Compound; System; Theory; Remark; Result
Ga_Hf defect near the interface between amorphous HfO2 and the amorphous InGaZn4O7 beneath it; at a depth of 2.1 Å in amorphous HfO2 from interface 2, 8-fold coordinated by O; hybrid DFT (HSE06); "one site in one model; a metastable level; this method missed its lab check"; "transition level above valence band of amorphous InGaZn4O7 (0/-1) 1.30 eV; transition level below conduction band of amorphous InGaZn4O7 (0/-1) 1.17 eV; transition level above valence band of amorphous HfO2 (0/-1) 1.26 eV; transition level below conduction band of amorphous HfO2 (0/-1) 4.29 eV"
N on O's site near the interface of amorphous Al2O3 on amorphous InGaZn4O7; 2.3 Å into the amorphous Al2O3 from interface 1, at a site bonded to 4 Al; DFT (r2SCAN); "one site in one model; one charge is only metastable; the glass itself may hold the carrier; includes a wider rearrangement of the stack; not converged with the cell's size; the same calculation in HSE06 missed its lab check"; transition level above valence band of amorphous InGaZn4O7 (+5/+4) -0.46 eV